formula & case & functional & remark & result \\
\hline
the reaction MoOCl3* → MoOCl2* + Cl* on Si-terminated Mo3Si(110) precovered with 17.7 Si per nm² & 1.35 nm² cell & r²SCAN+rVV10//rev-vdW-DF2 & the same calculation in rev-vdW-DF2 missed its lab check on clean surfaces' barriers; the surface itself rearranges; the layer rearranges into a higher form than its reference, and a lower one may exist; the search may have missed a lower arrangement of the layer; only an estimate, as no saddle converged; the top lies below the separated reactants or products & reverse activation barrier from the separately adsorbed products 0.65 eV; transition-state energy relative to the gas-phase reactant -2.86 eV; transition-state energy relative to that on the clean surface, both referenced to the gas phase 0.21 eV \\
the reaction AlH(CH3)2* → AlH(CH3)* + CH3* on Al/Ir-terminated IrAl(110) precovered with 3.9 Al per nm² & 1.02 nm² cell & optB88-vdW//rev-vdW-DF2 & the same calculation in rev-vdW-DF2 missed its lab check on clean surfaces' barriers; an adsorbed state may be short-lived; the saddle is mainly another motion than the bond's breaking & reverse activation barrier from the separately adsorbed products 1.86 eV \\
HCOOH* to HCO* + OH* conversion on a cymene-precovered Ru(0001) surface (0.6 cymene per nm²) & 1.59 nm² cell, cymene: p-cymene & rev-vdW-DF2 & this method missed its lab check on clean surfaces' barriers; an adsorbed state may be short-lived & reverse activation barrier from the separately adsorbed products 0.73 eV \\
reaction H2O* + O* → 2 OH* on Si-terminated NbSi2(10-12) precovered with 13.7 O per nm² & supercell area of 1.53 nm² & RPBE//rev-vdW-DF2 & the surface itself rearranges; the layer has a lower arrangement that the search missed; the layer rearranges into a higher form than its reference, and a lower one may exist; may include a further rebuilding of the surface; the barrier may be too low, as DFT didn't follow the whole path & reverse activation barrier from the separately adsorbed products 2.70 eV \\
the reaction OH* → H* + O* on Ir(211) precovered with 9.1 O per nm² & 1.09 nm² cell & RPBE//rev-vdW-DF2 & the layer rearranges into a lower form than its reference; the layer rearranges into a higher form than its reference, and a lower one may exist; the layer has a lower arrangement that the search missed; the search may have missed a lower arrangement of the layer & reverse activation barrier from the separately adsorbed products 0.61 eV \\
the reaction EtCpH* → (EtCp)* + H* on Si-terminated NiSi2(111) precovered with 13.0 Si per nm² & 1.15 nm² cell, EtCpH: 1-ethylcyclopentadiene & r²SCAN+rVV10//rev-vdW-DF2 & the same calculation in rev-vdW-DF2 missed its lab check on clean surfaces' barriers; the surface itself rearranges; the layer rearranges into a higher form than its reference, and a lower one may exist; the barrier may be too high, as the path starts above the reactants' lowest state & reverse activation barrier from the separately adsorbed products 1.40 eV \\
elementary step RhH(CO)$_{4}$* → Rh(CO)$_{4}$* + H* on CO-covered Rh(111) with 6.0 preadsorbed CO per nm² & supercell area of 1.01 nm² & rev-vdW-DF2 & this method missed its lab check on clean surfaces' barriers; a ligand is bound by another atom than usual; the layer rearranges into a higher form than its reference, and a lower one may exist & reverse activation barrier from the separately adsorbed products 1.00 eV \\
reaction SiH$_{3}$Cl* → SiH$_{2}$Cl* + H* on Si-terminated PtSi(011) (axes b < a < c) precovered with 15.8 Si per nm² & supercell area of 1.58 nm² & rev-vdW-DF2 & this method missed its lab check on clean surfaces' barriers; the surface itself rearranges; the layer rearranges into a lower form than its reference; an adsorbed state may be short-lived; the search may have missed a lower arrangement of the layer & reverse activation barrier from the separately adsorbed products 1.79 eV \\